| Crystal | Symmetry | Case | Method | Remark | Substitution energy [eV] |
|---|---|---|---|---|---|
| PtAg₃ | Pm-3m | Mg-on-Ag substitution, 1 in 24 | OFR2 | doubtful: it includes the strain energy of another functional's geometry | -1.44 |
| Li₂LaYTe₄ | P2/m | Zn-on-Li substitution (site 2 of 2), 1 in 8 | PET-OMAD-S+D3(BJ) (machine-learned potential) | - | 1.87 |
| InGeO₃ | P-31m | Sn-on-Ge substitution, 1 in 6 | hybrid DFT (HSE06) | doubtful: it includes the strain energy of another functional's geometry | 0.72 |
| L10 VRh | - | Mo-on-vanadium substitution, 1 in 16 | SevenNet-l3i5 (machine-learned potential) | - | 0.32 |